Computed values

crystal, space group, case, functional, remark, result
gas-phase reaction SiI3CH2CHCH2 → SiI2CHCHCH2 + HI, -, -, transition-state theory on PBE0-D3(BJ) with Lindemann falloff, the same calculation in ωB97M-V missed its lab check on main-group rates; the saddle lies below the separated products, log10 of the rate coefficient in s⁻¹ at 300 °C with N2 as bath gas at 100 Pa -11.6
"amorphous mixed oxide of indium, gallium and zinc in the atomic proportions 1:3:2", -, "O atom (bonded to 1 In, 1 Ga and 1 Zn; to 1 In, 2 Ga and 1 Zn without the defect; 3.12 Å from the defect) at an O vacancy (charge 0; the missing O was bonded to 3 In and 1 Ga; nearest metals Ga at 1.7 Å, In at 2.2 Å, In at 2.5 Å, In at 2.6 Å and Zn at 3.1 Å)", DFT-r2SCAN, such values missed their lab check; a learned potential made the glass, ¹⁷O QCC (C_Q) 5.62 MHz; electric-field-gradient (EFG) asymmetry η 0.40
zinc-blende SiGe, F-43m, "vacancy of Si next to interstitial F, an ordered alloy, net spin 0 μB at charge +1 and 1 μB at charge 0", DD-r2SCAN, the same atoms are lower as another defect; such values missed their lab check, structural relaxation energy of the q = +1 state from the atomic positions of the q = 0 state 0.16 eV; Huang–Rhys S of the final charge state +1 after a vertical transition at the geometry of charge state 0 13; effective harmonic phonon energy of the q = +1 potential energy curve in the +1/0 configuration coordinate diagram 12 meV; structural relaxation energy of the q = 0 state from the atomic positions of the q = +1 state 0.15 eV; Huang–Rhys S of the final charge state 0 after a vertical transition at the geometry of charge state +1 13; effective harmonic phonon energy of the q = 0 potential energy curve in the +1/0 configuration coordinate diagram 12 meV
"F–Ti pair (neutral atoms, isolated)", -, lowest electronic state found, scalar-relativistic r2SCAN, -, highest occupied orbital eigenvalue εH at 0.4 Å -3.52 eV; highest occupied orbital eigenvalue εH at 0.45 Å -3.54 eV; highest occupied orbital eigenvalue εH at 0.5 Å -3.33 eV; highest occupied orbital eigenvalue εH at 0.6 Å -3.27 eV; highest occupied orbital eigenvalue εH at 0.7 Å -3.13 eV; highest occupied orbital eigenvalue εH at 0.8 Å -2.92 eV
"TiN(111) capped by 1 ML O in the next-layer N positions, with one in three O bearing H", -, "reaction O-H* + MoO2Cl2 → O-MoO2Cl* + HCl at a full inhibitor layer of trimethoxy(propyl)silane (bound by Si(nPr)(OMe)3 + H* → SiC5H13O2* + CH4O; 1.8 per nm²), less one molecule per cell,, 1.62 nm² cell", r2SCAN+rVV10, not checked against measurements, "reaction energy to the fully separated products, referenced to the separated reactants -0.28 eV"
α-cristobalite SiO2(101) with 4.9 single silanols per nm², -, "C atom (in C4H14N3Zr; bonded to 3 H and N; one of 4 alike) of the adsorbed product of the step O-Zr(NMe2)3* + NH3 → O-Zr(NH2)(NMe2)2* + HNMe2 (earlier: Zr(NMe2)4 binds at O-H and loses NMe2 as HNMe2), coverage 0.61 per nm²", HSE06 ΔSCF on r2SCAN+rVV10 geometries, "its lab check passed, but had no case like this; the product may have lower forms", "C 1s BE (vs. E_vac of the adsorbate-free surface, one-point calibration to experiment) 290.79 eV"
reaction Ru(cod)(CO)3* → Ru(cyclo[CCH2CH2CHCHCH2CH2CH])(CO)3* + H* on Ru(0001), -, "cod: 1,5-cyclooctadiene", harmonic transition-state theory on RPBE//rev-vdW-DF2, -, log10 of the reaction probability per incident gas molecule at 300 °C -0.7
amorphous Ga-Zn mixed oxide with a molar Ga-to-Zn ratio of 1:2, -, "O vacancy holding one H (charge 0; as H on metal; the missing O was bonded to 2 Ga and 1 Zn; nearest metals Zn at 1.6 Å, Ga at 1.8 Å, Zn at 3.0 Å, Ga at 3.0 Å and Zn at 3.4 Å)", HSE06 on r2SCAN geometries, not checked against measurements; a learned potential made the glass; this form is never the stable one in HSE06, "rms width of the whole ESR spectrum from In, Ga and H hyperfine coupling 47.0 mT; standard deviation of the full EPR spectrum due to In, Ga and H hyperfine splittings excluding the largest-contributing nucleus 1.0 mT; spin delocalization (participation ratio, fraction of the ~160-atom cell) 0.045"
amorphous In-Ga-Zn oxide (In:Ga:Zn = 2:1:1), -, "In atom (bonded to 7 O; 2.93 Å from the defect) at interstitial H (charge +1; as a hydroxyl; nearest metals Zn at 2.3 Å, In at 2.6 Å, In at 2.7 Å, In at 2.9 Å and In at 2.9 Å)", HSE06 on r2SCAN geometries, "such values missed their lab check, which had only other elements; a learned potential made the glass; the sign means little, as η is near 1", C_Q(¹¹⁵In) 174 MHz
3C-SiC, F-43m, "K on Si's site, charge +1, 2 unpaired electrons, no free-carrier scattering", r2SCAN + T-matrix and Boltzmann transport, "this method missed its lab check on dopants that give free carriers; the defect's scattering is probably a little low; leaves out scattering by the defect's spin or reorientation; may not be converged in the phonon mesh; rough, as it's largely extrapolated to long waves", phonon thermal conductivity at 300 K and a defect density of 1 × 10²¹ cm⁻³ 72.8 W/m·K
oxygen vacancy near the a-Al2O3/a-In3GaZn2O8 interface, -, "1.3 Å into the amorphous Al2O3 from interface 1, total charge +2, reaction: H in the O vacancy + H on a nearby anion → the vacancy + H2", r2SCAN + harmonic transition-state theory, "one path at one site in one model; an end point may not be fully relaxed; may include a change elsewhere in the stack; only H's modes are counted, with one too many at the saddle; no tunnelling; not checked against measurements", reverse H/D kinetic isotope effect at 125 °C 1.6; reverse H/D kinetic isotope effect at 400 °C 1.5
an isolated pair of neutral H and Ge atoms, -, "lowest electronic state found, relative to the separate atoms", scalar-relativistic ωB97M-V, not checked against measurements, energy relative to the separated atoms at R = 0.05 Å 6268.9 eV; energy relative to the separated atoms at R = 0.07 Å 3936.6 eV; energy relative to the separated atoms at R = 0.1 Å 2314.6 eV; energy relative to the separated atoms at R = 0.125 Å 1621.2 eV; energy relative to the separated atoms at R = 0.15 Å 1187.2 eV; energy relative to the separated atoms at R = 0.2 Å 685.5 eV